DFT results

| compound | symmetry | system | functional | remark | result |
|---|---|---|---|---|---|
| NiMg2Sr | Cmcm, no. 63 | - | LAK | doubtful: the k-mesh, or the interpolation on it, may be too coarse | density of states within about 0.2 eV of the Fermi level 0.694 states/eV per atom |
| ZnMgPb2S4 | Pmmm, no. 47 | - | PBEsol | - | density of states within about 0.2 eV of the Fermi level 0.148 states/eV per atom |
| γ-CuTi | P4/nmm, no. 129 | - | LDA | - | density of states within about 0.2 eV of the Fermi level 0.622 states/eV per atom; mean Fermi velocity 3.853 10⁵ m/s |
| CdHg2Te3 | I4/mmm, no. 139 | - | r2SCAN | - | density of states within about 0.2 eV of the Fermi level 0.488 states/eV per atom |
| B2 CaCd | Pm-3m | - | WC | - | density of states within about 0.2 eV of the Fermi level 0.661 states/eV per atom; mean Fermi velocity 6.953 10⁵ m/s |
| BiSe2 | R-3m, no. 166 | - | LDA | - | density of states within about 0.2 eV of the Fermi level 0.879 states/eV per atom |
| Zr2C | P-3m1, no. 164 | - | r2SCAN | - | density of states within about 0.2 eV of the Fermi level 0.609 states/eV per atom; mean Fermi velocity 3.282 10⁵ m/s; shear modulus (Hill average) 51.94 GPa; Young's modulus (Hill average) 136.8 GPa; elastic constant C11 301.2 GPa; elastic constant C12 62.20 GPa |
| Zr4Ti4CN | C2/m, no. 12 | - | HSE06 | - | density of states within about 0.2 eV of the Fermi level 0.697 states/eV per atom |
| NbTaHfN3 | P3m1, no. 156 | in the TiTaNbN3 lattice | PBEsol | - | density of states within about 0.2 eV of the Fermi level 0.365 states/eV per atom |
| AuCaAs | P4/nmm, no. 129 | - | mBEEF | - | density of states within about 0.2 eV of the Fermi level 0.082 states/eV per atom; energy relative to the P-6m2 structure 223.6 meV/atom |
| Co5MoSi4 | P4/mmm, no. 123 | - | rev-vdW-DF2 | - | density of states within about 0.2 eV of the Fermi level 0.695 states/eV per atom; spin polarisation near the Fermi level -0.18 %; largest spin moment on one atom 0.447 μB |
| AlNi4La2Si3 | P-4m2, no. 115 | - | PBEsol | - | density of states within about 0.2 eV of the Fermi level 0.737 states/eV per atom |
| D019 Ir3W | - | +1.6% biaxial strain in (11-20), no Poisson relaxation | r2SCAN | - | density of states within about 0.2 eV of the Fermi level 0.547 states/eV per atom; energy relative to the unstrained cell 20.38 meV/atom; mean in-plane stress, positive in tension 13.53 GPa |
| GaAlNb6C2 | Amm2, no. 38 | - | r2SCAN | - | density of states within about 0.2 eV of the Fermi level 0.420 states/eV per atom |
| Bi2AsSeCl | I-4m2, no. 119 | P = 0.5 GPa | r2SCAN | doubtful: the average over energy may be far from the value at the Fermi level itself, and can even change the other way | density of states within about 0.2 eV of the Fermi level 0.061 states/eV per atom |
| MgCd3Ga5 | Fmm2 | +1.2% shear strain between [100] and [001] | HSEsol | - | density of states within about 0.2 eV of the Fermi level 0.321 states/eV per atom |
| SnZnTi6 | P4/mmm, no. 123 | (001)-plane biaxial strain: -1.5% | r2SCAN | doubtful: the average over energy may be far from the value at the Fermi level itself, and can even change the other way | density of states within about 0.2 eV of the Fermi level 1.002 states/eV per atom |
| In3Ag2Co2Sb3 | P3m1 | -3.6% uniaxial strain along [1-100], other dimensions held | rVV10 | - | density of states within about 0.2 eV of the Fermi level 0.526 states/eV per atom |
| TaVSiC3 | P3m1, no. 156 | [1-100] axis strained uniaxially by +0.5% | HSE06 | - | density of states within about 0.2 eV of the Fermi level 0.314 states/eV per atom |
| Ti5Ge2Si3 | P2/m, no. 10 | - | LDA | - | density of states within about 0.2 eV of the Fermi level 0.578 states/eV per atom |
| GaPdNiY2 | Imm2, no. 44 | in the Y2NiPdSi lattice | r2SCAN | doubtful: the average over energy may be far from the value at the Fermi level itself, and can even change the other way | density of states within about 0.2 eV of the Fermi level 0.676 states/eV per atom |
| Ti2CrCoPt2Al2 | Pmmm | +1.5% uniaxial strain along [100] | r2SCAN | doubtful | density of states within about 0.2 eV of the Fermi level 0.330 states/eV per atom; spin polarisation near the Fermi level 93.33 %; largest spin moment on one atom 1.511 μB |
| Al2CuPt | Imm2, no. 44 | in the NiCuAl2 lattice | PBEsol | - | density of states within about 0.2 eV of the Fermi level 0.340 states/eV per atom; mean Fermi velocity 7.278 10⁵ m/s |
| PtAlMn2 | P4/mmm, no. 123 | - | WC | not the ground state | density of states within about 0.2 eV of the Fermi level 0.971 states/eV per atom; mean Fermi velocity 2.512 10⁵ m/s; spin polarisation near the Fermi level -32.27 %; largest spin moment on one atom 3.219 μB |
| Pt7Lu | Fm-3m, no. 225 | - | r²SCAN+rVV10 | doubtful | density of states within about 0.2 eV of the Fermi level 0.958 states/eV per atom |
| Ni2Pt2Co3Ru | P-4m2, no. 115 | P = 4 GPa | TM | - | density of states within about 0.2 eV of the Fermi level 1.169 states/eV per atom; spin polarisation near the Fermi level -20.91 %; largest spin moment on one atom 1.754 μB |
| WC-type RuB | - | [11-20] axis strained uniaxially by +1.6% | HSE06 | - | density of states within about 0.2 eV of the Fermi level 0.195 states/eV per atom; mean Fermi velocity 9.343 10⁵ m/s |
| MoAs2 | Cmc21 | at 3 GPa | r2SCAN | - | density of states within about 0.2 eV of the Fermi level 0.168 states/eV per atom |
| Sn2Co | I4/mcm, no. 140 | +3% axial strain along [100] at fixed cross-section | PBEsol | - | density of states within about 0.2 eV of the Fermi level 0.509 states/eV per atom; energy relative to the unstrained cell 10.58 meV/atom; uniaxial stress, positive in tension 6.247 GPa |
| Pd3Au2Ga2 | C2/m | -2% uniaxial strain along [001] | HSE12s | doubtful: the cells may differ in a second way, such as a distortion that only some of them made, so their differences needn't come from the stated change | density of states within about 0.2 eV of the Fermi level 0.264 states/eV per atom; energy relative to the unstrained cell -1.727 meV/atom; uniaxial stress, positive in tension -0.665 GPa |
| Au2Nb | P6/mmm, no. 191 | (11-20)-plane biaxial strain: -4.5% | r2SCAN | - | density of states within about 0.2 eV of the Fermi level 0.288 states/eV per atom; energy relative to the unstrained cell 97.89 meV/atom; mean in-plane stress, positive in tension -22.59 GPa |
| LuScSi | I4/mmm | -3% biaxial strain in the (001) plane, other dimensions held | PBEsol | - | density of states within about 0.2 eV of the Fermi level 1.248 states/eV per atom; energy relative to the unstrained cell 22.54 meV/atom; mean in-plane stress, positive in tension -5.737 GPa |